Computed values

Compound  Symmetry  Theory  Result
C6H2Cl3OTl  C2/c  r²SCAN+rVV10  ⟨q_Bader⟩(Tl) 0.77 e; ⟨q_Bader⟩(H) 0.11 e; ⟨q_Bader⟩(C) 0.18 e; ⟨q_Bader⟩(O) -1.25 e; ⟨q_Bader⟩(Cl) -0.27 e
Fe19Si12O48  P-1  r²SCAN+U  ⟨q_Bader⟩(Fe) 1.76 e; ⟨q_Bader⟩(Si) 3.30 e; ⟨q_Bader⟩(O) -1.52 e
LaYSc  P3m1  r²SCAN  ⟨q_Bader⟩(La) -0.13 e; ⟨q_Bader⟩(Y) 0.36 e; ⟨q_Bader⟩(Sc) -0.17 e
orthorhombic LiMgN  -  r²SCAN  ⟨q_Bader⟩(Li) 0.85 e; ⟨q_Bader⟩(Mg) 1.65 e; ⟨q_Bader⟩(N) -2.50 e
NbNi2Zn  Fm-3m  r²SCAN  ⟨q_Bader⟩(Nb) 1.19 e; ⟨q_Bader⟩(Ni) -0.61 e; ⟨q_Bader⟩(Zn) 0.03 e
Sc3IrIn3Ge2  P-62m  r²SCAN  ⟨q_Bader⟩(Sc) 1.53 e; ⟨q_Bader⟩(Ir) -1.87 e; ⟨q_Bader⟩(In) 0.13 e; ⟨q_Bader⟩(Ge) -1.56 e
Y5RhS4  I4/mmm  r²SCAN  ⟨q_Bader⟩(Y) 1.74 e; ⟨q_Bader⟩(Rh) -2.03 e; ⟨q_Bader⟩(S) -1.66 e
Pb6WO6(BO3)2  Cmcm  r²SCAN+rVV10  ⟨q_Bader⟩(Pb) 1.38 e; ⟨q_Bader⟩(W) 2.89 e; ⟨q_Bader⟩(B) 2.40 e; ⟨q_Bader⟩(O) -1.33 e
Sc6PdSi2  P-62m  r²SCAN  ⟨q_Bader⟩(Sc) 1.35 e; ⟨q_Bader⟩(Pd) -3.14 e; ⟨q_Bader⟩(Si) -2.47 e
Li4Sr3Si2N6  C2/m  r²SCAN  ⟨q_Bader⟩(Li) 0.86 e; ⟨q_Bader⟩(Sr) 1.45 e; ⟨q_Bader⟩(Si) 3.07 e; ⟨q_Bader⟩(N) -2.32 e
Nb3Cr3N  Fd-3m  r²SCAN  ⟨q_Bader⟩(Nb) 0.92 e; ⟨q_Bader⟩(Cr) -0.33 e; ⟨q_Bader⟩(N) -1.78 e
Y4NS2  R-3m  r²SCAN  ⟨q_Bader⟩(Y) 1.41 e; ⟨q_Bader⟩(N) -2.05 e; ⟨q_Bader⟩(S) -1.59 e
Zr2Co2Al  Cmmm  r²SCAN  ⟨q_Bader⟩(Zr) 1.35 e; ⟨q_Bader⟩(Co) -1.64 e; ⟨q_Bader⟩(Al) 0.58 e
C4H6N4O2  Cmcm  r²SCAN+rVV10  ⟨q_Bader⟩(C) 1.39 e; ⟨q_Bader⟩(H) 0.38 e; ⟨q_Bader⟩(O) -1.28 e; ⟨q_Bader⟩(N) -1.31 e
Ag3Sn2GeTe6  C2/m  r²SCAN+rVV10  ⟨q_Bader⟩(Ag) 0.20 e; ⟨q_Bader⟩(Sn) 0.76 e; ⟨q_Bader⟩(Ge) 0.44 e; ⟨q_Bader⟩(Te) -0.43 e
pyrochlore Lu2Mn2O7  -  r²SCAN+U  ⟨q_Bader⟩(Lu) 2.23 e; ⟨q_Bader⟩(Mn) 2.04 e; ⟨q_Bader⟩(O) -1.22 e
Y8CAs3S3  R-3m  r²SCAN  ⟨q_Bader⟩(Y) 1.67 e; ⟨q_Bader⟩(C) -2.36 e; ⟨q_Bader⟩(As) -2.00 e; ⟨q_Bader⟩(S) -1.67 e
La3Al4  Cmcm  r²SCAN  ⟨q_Bader⟩(La) 1.13 e; ⟨q_Bader⟩(Al) -0.85 e
PbS  P6_3/mmc  r²SCAN+rVV10  ⟨q_Bader⟩(Pb) 1.04 e; ⟨q_Bader⟩(S) -1.04 e
BaSn(SO4)2  P-3  r²SCAN  ⟨q_Bader⟩(Ba) 1.72 e; ⟨q_Bader⟩(Sn) 1.64 e; ⟨q_Bader⟩(S) 4.05 e; ⟨q_Bader⟩(O) -1.43 e
Y2MgNi3Ge4  P-4m2  r²SCAN  ⟨q_Bader⟩(Y) 1.72 e; ⟨q_Bader⟩(Mg) 1.57 e; ⟨q_Bader⟩(Ni) -0.61 e; ⟨q_Bader⟩(Ge) -0.80 e
LaAu2In3  C2/m  r²SCAN  ⟨q_Bader⟩(La) 1.56 e; ⟨q_Bader⟩(Au) -1.17 e; ⟨q_Bader⟩(In) 0.26 e
HfTi2As2  P4/mbm  r²SCAN  ⟨q_Bader⟩(Hf) 0.88 e; ⟨q_Bader⟩(Ti) 1.18 e; ⟨q_Bader⟩(As) -1.62 e
KGdNb6Cl18  R3  r²SCAN+rVV10  ⟨q_Bader⟩(K) 0.90 e; ⟨q_Bader⟩(Gd) 2.12 e; ⟨q_Bader⟩(Nb) 1.39 e; ⟨q_Bader⟩(Cl) -0.63 e
Ti4CoGe  P4/mcc  r²SCAN  ⟨q_Bader⟩(Ti) 0.90 e; ⟨q_Bader⟩(Co) -2.00 e; ⟨q_Bader⟩(Ge) -1.59 e
YCu6O8Cl  Fm-3m  r²SCAN  ⟨q_Bader⟩(Y) 2.26 e; ⟨q_Bader⟩(Cu) 1.21 e; ⟨q_Bader⟩(Cl) -0.77 e; ⟨q_Bader⟩(O) -1.10 e
AgSn4(PO4)6  P-1  r²SCAN  ⟨q_Bader⟩(Ag) 1.10 e; ⟨q_Bader⟩(Sn) 2.78 e; ⟨q_Bader⟩(P) 3.91 e; ⟨q_Bader⟩(O) -1.49 e
RaSrMgWO6  F-43m  r²SCAN  ⟨q_Bader⟩(Ra) 1.62 e; ⟨q_Bader⟩(Sr) 1.66 e; ⟨q_Bader⟩(Mg) 1.77 e; ⟨q_Bader⟩(W) 3.10 e; ⟨q_Bader⟩(O) -1.36 e
TlMgSbI6  P312  r²SCAN+rVV10  ⟨q_Bader⟩(Tl) 0.62 e; ⟨q_Bader⟩(Mg) 1.68 e; ⟨q_Bader⟩(Sb) 1.07 e; ⟨q_Bader⟩(I) -0.56 e
Ag2MgAlS4  I-4  r²SCAN  ⟨q_Bader⟩(Ag) 0.49 e; ⟨q_Bader⟩(Mg) 1.67 e; ⟨q_Bader⟩(Al) 2.35 e; ⟨q_Bader⟩(S) -1.25 e
NaCu2TeCl8  P-1  r²SCAN+U+rVV10  ⟨q_Bader⟩(Na) 0.89 e; ⟨q_Bader⟩(Cu) 0.83 e; ⟨q_Bader⟩(Te) 1.83 e; ⟨q_Bader⟩(Cl) -0.55 e
Ti3Pt4Al  Pmma  r²SCAN  ⟨q_Bader⟩(Ti) 1.46 e; ⟨q_Bader⟩(Pt) -1.56 e; ⟨q_Bader⟩(Al) 1.85 e